First-principles data

LaAuPb (space group #186) by DFT-r2SCAN => compression modulus 68 GPa
ordered In$_{0.875}$Ga$_{0.125}$Se (space group #186) by DFT-r2SCAN => compression modulus 20 GPa
Nb2MoO8 (space group P21/c) by r²SCAN+rVV10 => compression modulus 101 GPa
TlBaAg$_{2}$Cu$_{2}$Se$_{4}$ (space group #35) by DFT-r2SCAN => compression modulus 47 GPa
ZnSbAsO$_{6}$ (space group #102) by DFT-r2SCAN => compression modulus 207 GPa
LaAcO$_{2}$Te (space group #59) by r²SCAN+rVV10 => compression modulus 71 GPa
La$_{4}$Al$_{3}$ (space group #139) by DFT-r2SCAN => compression modulus 40 GPa
BaLa2PtO5 (space group P4/mbm) by DFT-r2SCAN => compression modulus 125 GPa
Rb$_{2}$MgMnF$_{6}$ (space group #225) by r²SCAN+U => compression modulus 74 GPa
Mg9Fe3Al8Si12O48 (space group C2) by r²SCAN+U => compression modulus 177 GPa
Mo2O5F2 (space group Cm) by r²SCAN+rVV10 => compression modulus 60 GPa
Ni$_{3}$Sb (space group #139) by DFT-r2SCAN => compression modulus 182 GPa
titanium(III) oxide (space group #70) by r²SCAN+U => compression modulus 150 GPa; vs lab value: Ti2O3 (α-Al2O3 type, R-3c): bulk modulus 206.1 GPa (300 K, isothermal, Hill average of single-crystal constants, ultrasonic pulse)
PtSnTe2Cl2 (space group R-3m) by r²SCAN+rVV10 => compression modulus 27 GPa
NaBaMgGeN3 (space group C2/m) by DFT-r2SCAN => compression modulus 93 GPa
MgZn$_{2}$Se$_{2}$S (space group #156) by DFT-r2SCAN => compression modulus 63 GPa